Calculated properties

Nb1 Ni4 Pt4 Ta3 (space group Pmm2, No. 25) by MS-PBEl (remark: doubtful: it includes the strain energy of another functional's geometry) → energy of mixing ΔE_mix (reference states: NbNiPt and TaNiPt, both in space group Pmmn) 1.942 meV atom⁻¹